First-principles data

r2SCAN+rVV10 predicts that Be-doped, O-deficient tetragonal HfO2 (P42/nmc) with Be on 3.12% of cation sites and compensating vacancies on 1.56% of O sites (in-plane cell vectors of the polar phase's (001) plane scaled by 0% biaxial strain, own orientation of lowest energy, one special quasi-random Hf31BeO63 cell) (remark: the tetragonal cell is distorted, and is tetragonal only on average) has an average Bader charge per Be atom of 1.76 e.